PBEsol gives neutral F$_{\mathrm{i}}$ in SnSi$_3$Ge$_4$ (space group P3m1) (32-atom cell, from the pure elements) a formation energy E$_f$ of -2.6 eV.
PBE gives neutral V$_{\mathrm{Al}}$ in InAlSb$_2$ (space group R3m) (28-atom cell, from the pure elements) (remark: doubtful: it includes the strain energy of another functional's geometry) a formation energy E$_f$ of 2.2 eV.
PBE+D3(BJ) gives a neutral Cu-on-Al antisite in AlCu (space group R-3m) (32-atom cell, Al-rich) (remark: doubtful: it includes the strain energy of another functional's geometry) a formation energy E$_f$ of 0.4 eV.
SevenNet-0+D3(BJ) (machine-learned potential) predicts that a neutral Si-on-Ge antisite (site 1 of 3) in SiGe3N4O2 (space group P1) (30-atom cell, from the pure elements) has a formation energy E$_f$ of -2.7 eV.
LDA gives neutral Ga$_{\mathrm{i}}$ in NiGa$_2$S$_4$ (nickel gallium sulfide) (space group C2/m) (28-atom cell, from the pure elements) (remark: doubtful: it includes the strain energy of another functional's geometry) a formation energy E$_f$ of 0.1 eV.
r²SCAN predicts that neutral V$_{\mathrm{Si}}$ (site 2 of 4) in GeSi$_4$ (space group C2/m) (30-atom cell, Si-rich) (remark: doubtful: it includes the strain energy of another functional's geometry) has a formation energy E$_f$ of 3.8 eV.
PBE gives neutral V$_{\mathrm{Si}}$ (site 2 of 2) in Sn$_3$GeSi$_2$N$_8$ (space group Pm) (28-atom cell, from the pure elements) (remark: doubtful) a formation energy E$_f$ of 10.3 eV.
PET-OMAD-S (machine-learned potential) predicts that a neutral Mo vacancy in TiMoC (space group P3m1) (27-atom cell, from the pure elements) has a formation energy E$_f$ of 4.3 eV.
PBEsol gives a neutral Sn vacancy in SnSiGe2 (space group R3m) (28-atom cell, from the pure elements) a formation energy E$_f$ of 1.8 eV.
PET-OMAD-S (machine-learned potential) predicts that a neutral Zn vacancy (site 5 of 7) in HgZn7S6Se2 (space group Cm) (32-atom cell, from the pure elements) has a formation energy E$_f$ of 3.3 eV.
PBE+D3 predicts that neutral V$_{\mathrm{O}}$ (next to 1 Al, 1 As and 1 Li) in LiAlAs$_2$O$_7$ (space group C2) (33-atom cell, from the pure elements) (remark: doubtful: it includes the strain energy of another functional's geometry) has a formation energy E$_f$ of 2.1 eV.
MACE-MPA-0 (machine-learned potential) gives a neutral N vacancy (next to 4 Ge) in Ge5SiN8 (space group R-3m) (28-atom cell, from the pure elements) a formation energy E$_f$ of 2.3 eV.
PBEsol predicts that neutral V$_{\mathrm{Rh}}$ in ZnCdRh$_4$O$_8$ (space group F-43m) (28-atom cell, from the pure elements) (remark: doubtful) has a formation energy E$_f$ of 1.2 eV.
PBE predicts that neutral V$_{\mathrm{Ti}}$ (site 2 of 7) in HfTi$_7$Si$_8$ (space group Pm) (32-atom cell, from the pure elements) has a formation energy E$_f$ of 3.2 eV.
PBEsol gives neutral Vac$_{\mathrm{V}}$ (next to 2 Ni, 8 Pt and 2 V) in VPtNi (space group Pmmm) (36-atom cell, from the pure elements) a formation energy E$_f$ of 2.9 eV.
MACE-MPA-0 (machine-learned potential) gives a neutral O interstitial in MgCdSn2O6 (space group R3) (40-atom cell, from the pure elements) a formation energy E$_f$ of 1.6 eV.